Crystal; Symmetry; System; Theory; Remark; Result
Hf(NMe2)4 adsorbed on fluorinated rutile TiO2(110), with 5.2 terminal F and 5.2 bridging F per nm²; -; 0.87 intact molecules per nm²; r²SCAN+rVV10; "the gap nearly closes, so it's sensitive to the cell and method; the surface is metastable, as it has a lower form; at best metastable, as a reacted form is lower in r2SCAN+rVV10"; "shortest bond from adsorbate Hf to surface F 2.08 Å; largest change in Hf-N bond length on adsorption 0.240 Å"
clean Pt(111) slab; -; etch step CH3F(g) → CH3 (on 1 Pt) + F (on 1 Pt) (CH3F breaking its C-F bond), 1.07 nm² surface cell; RPBE//r²SCAN+rVV10; "not checked against measurements; its electronic state is in doubt"; "activation barrier (from the adsorbed state) 2.05 eV; transition-state energy (relative to the separated reactants) 2.23 eV; reverse barrier 1.78 eV; overall barrier (largest rise from any state to a later one) 2.23 eV"
the reaction PF2* → PF* + F* on Ni-terminated δ-Ni2Si(100) (axes b < a < c); -; -; optB88-vdW//rev-vdW-DF2; not checked against measurements; reaction energy (each species adsorbed separately) -0.18 eV
intra-sublayer Se divacancy in free-standing 1T-phase monolayer ZrSe2; -; -; r²SCAN+rVV10; "a shallow level, mostly set by the cell's size; depends on the cell's size; such values missed their lab check"; "transition level above valence band (+1/0) 0.68 eV; transition level below conduction band (+1/0) 0.16 eV; transition level relative to the vacuum level (+1/0) -5.31 eV"
OH-terminated α-cristobalite SiO2(101) bearing 4.9 single Si–OH groups per square nanometer; -; "O atom (in C4H10AlO4; bonded to C and Al; accepting an H bond from O) of the adsorbed product of the step O-AlMe(OiPr)* + O3 → O-Al(OiPr)(OOOMe)* (earlier: AlMe2(OiPr) monomer binds at O-H and loses Me as CH4), surface coverage 0.61 nm⁻²"; HSE06 ΔSCF on r²SCAN+rVV10 geometries; "its lab check passed, but had no case like this; the product may have lower forms"; "core-level O 1s binding energy (from the vacuum level of the adsorbate-free surface, calibrated to one measured line) 537.06 eV; core-level O 1s binding-energy shift (relative to the substrate's own line) -0.89 eV"
Pca2₁ HfO2; -; coherent with the (011) plane of the polar phase at +2% biaxial strain, in its own most stable orientation; DFT-LDA; not checked against measurements; energy relative to the polar Pca21 film 0.0 meV per formula unit
Mo(110) (clean surface); -; "reaction MoCl5 → MoCl4* + Cl* at a full inhibitor layer of methanesulfonic acid (bound by MeSO3H → CH3SO3* + ½ H2; 5.9 per nm²), surface cell area 1.54 nm², p = 10 Pa"; transition-state theory on rev-vdW-DF2//r²SCAN+rVV10; "not checked against measurements; each molecule is taken to wait as the bound ion; the adsorbed precursor is ionized, so this holds only at about one per cell; the inhibitors move aside, over an unknown barrier; with estimated vibrations"; log10 of the rate constant of the reaction from the adsorbed state in s⁻¹ (400 °C) -10.6
GaInZnO4; R3m, rhombohedral; iron-on-gallium substitution, host modeled as ordered, neutral charge state, 2S = 5, 1E20 defects/cc, temperature 300 K, relaxation-time approx.; PBEsol (partly with r²SCAN force constants) + T-matrix and Boltzmann transport; "the same calculation in r2SCAN missed its lab check; leaves out scattering by the defect's spin or reorientation; the real, disordered material conducts heat much less well"; "phonon frequency (below which 50% of the heat is carried) 1.7 THz; phonon mean free path (below which 50% of the heat is carried) 170 nm"
oxidative addition reaction CuCl + CH3CH2I → Cu(C2H5)ClI in the gas phase; -; -; ωB97X-D3(BJ); -; "Hirshfeld charge on the Cu in the first reactant 0.42 e; C-I distance (reacting bond in the second reactant) 2.13 Å; C-I Mayer bond order (reacting bond in the second reactant) 1.03; Hirshfeld charge on the C at the reaction site in the second reactant -0.08 e"
2H-AlN; -; interstitial chlorine atom; HSE06 hybrid DFT; "a lower state may be missing; not converged with the cell's size; the host's gap may be too narrow; this method missed its lab check"; "transition level above valence band (+1/-1) 3.08 eV; transition level below conduction band (+1/-1) 2.52 eV"
CH3C(CH2)CH3* → CH3C(CH2)CH2* + H* on W(110); -; -; optB88-vdW//rev-vdW-DF2; not checked against measurements; reaction energy (each species adsorbed separately) -0.76 eV
N vacancy close to the Si(001)/Si2N2O interface; -; 1.7 Å from interface 2 in a-Si2N2O, coordinated by 3 Si; HSE06 hybrid DFT; "one site in one model; a nearby site is lower; a lower state of another sort isn't counted; this method missed its lab check; includes rebonding"; mass-weighted displacement ΔQ between the charge states (+1/0) 6.5 amu^½ Å
Ge_Si in CoSi(100) (Co/Si-terminated, site depth 0.6 Å); -; -; BEEF-vdW on rescaled rev-vdW-DF2 geometries; "the same calculation in rev-vdW-DF2 missed its lab check on pure metals; the clean slab may be magnetic"; substitution energy (Ge taken from solid Ge, Si returned to solid Si) 0.56 eV
wurtzite ZnO; P63mc; In on Zn's site next to a vacancy of O, charge +1, atom: In with 3 O at 2.13 to 2.15 Å, part of the defect; PBEsol ΔSCF on r²SCAN geometries; such values missed their lab check, which had only other elements; core-level In 3d binding-energy shift (relative to In on Zn's site at charge +1) -0.29 eV
the reaction CH3N(C)CHCH2N(CH2)CH2* → CH3N(C)CHCH2* + CH2NCH2* on Al/Co-terminated CoAl(110); -; -; RPBE//rev-vdW-DF2; not checked against measurements; reaction energy (each species adsorbed separately) -1.03 eV
reaction TiCpCl3* → TiCpCl2* + Cl* on Al-terminated Al3Ti(110); -; -; rev-vdW-DF2; this method missed its lab check; "activation barrier from the adsorbed reactant 0.29 eV; energy of the transition state relative to the gas-phase reactant -0.63 eV"
La-substituted polar orthorhombic Hf0.5Zr0.5O2 with La on 6.25% of cation sites and 1.56% of the O sites vacant to compensate it; -; biaxially strained (0%) (001) film, one Hf15Zr15La2O63 special quasi-random supercell, monodomain state, direction 1 the long axis and direction 3 the polar axis, with P measured from fluorite; r²SCAN+rVV10; not checked against measurements; "elastic constant C11 357 GPa; elastic constant C22 364 GPa; elastic constant C33 364 GPa; elastic constant C23 124 GPa; elastic constant C13 111 GPa; elastic constant C12 139 GPa"
missing O atom near the interface of amorphous HfO2 with amorphous InGaZn4O7; -; 2.7 Å into the amorphous InGaZn4O7 from interface 1, total charge 0, reaction: the O vacancy + H2 → 2 H on its cations; HSE06 hybrid DFT; "one path at one site in one model; may include a change elsewhere in the stack; not checked against measurements"; "energy of the transition state relative to the neutral site alone and H2 in the gas 2.06 eV; energy of the final state relative to the neutral site alone and H2 in the gas 0.68 eV"
the second intermediate in the aqueous cleavage of the Si-N bond of Si(NH2)2F-N(SiH3)2 (a cluster model of silicon nitride) by water (helped by H3PO4); -; "3 further explicit waters, etchant at 1 mol/L, associative path; at this point: adduct"; B3LYP-D4/C-PCM; -; "Si-N distance (bond to the leaving group) 1.744 Å; Si-O distance (new bond) 1.690 Å; angle between the new bond and the bond to the leaving group 120 degrees"
neutral O atom interacting with a neutral As atom in vacuum; -; lowest-energy electronic solution found, interaction potential in units of the bare nucleus–nucleus Coulomb energy; scalar-relativistic r²SCAN; not checked against measurements; "screening function (1 Å apart) 0.00874; screening function (1.1 Å apart) 0.00454; screening function (1.2 Å apart) 0.00174; screening function (1.3 Å apart) -5.7e-05; screening function (1.4 Å apart) -0.00116"
ordered Ga0.125Al0.875N; Cm, monoclinic; ruthenium-on-aluminum substitution, chemically ordered alloy, 4b site, 4 N neighbors, mean bond length 1.89 Å; r2SCAN meta-GGA; the spin is unsure; "local moment on the Ru atom (charge +2, in its PAW sphere) 0.65 μB; local moment on the Ru atom (charge 0, in its PAW sphere) 0.68 μB; local moment on the Ru atom (charge -2, in its PAW sphere) 2.15 μB"
gas-phase dissociation OsMe4⁻ → OsMe3⁻ + CH3; -; -; ωB97M-V//ωB97X-D3(BJ); not checked against measurements; dissociation energy at 0 K 2.51 eV
monoclinic ZrO2; P21/c, monoclinic; interstitial nitrogen atom, charge 0, spin 1/2, about C1 symmetry, nucleus: O with 3 Zr at 2.05 to 2.17 Å, 2.52 Å from the atom with the most spin; DD-PBE0 on HSE06 geometries; this charge is never the stable one; "isotropic ¹⁷O hyperfine coupling a -13.5 MHz; axial ¹⁷O hyperfine coupling b (A∥ = a + 2b) -8.32 MHz; quadrupole coupling eQVzz/h of ¹⁷O -0.78 MHz; net spin on the atom (in its Voronoi cell) 0.048 electrons"
fluorite-type CoSi2; -; interstitial oxygen diffusion, path: the lowest for long-range travel; RPBE; not checked against measurements; "migration barrier 0.89 eV; migration volume (positive if pressure raises the barrier) 0.1 Å³; slope of the migration barrier with tensile biaxial strain in the (001) plane (minimum over orientations) -15 meV/%; slope of the migration barrier with tensile biaxial strain in the (001) plane (maximum over orientations) 28 meV/%; slope of the migration barrier with tensile strain under uniaxial stress along [100] (minimum over orientations) -18 meV/%; slope of the migration barrier with tensile strain under uniaxial stress along [100] (maximum over orientations) 8 meV/%"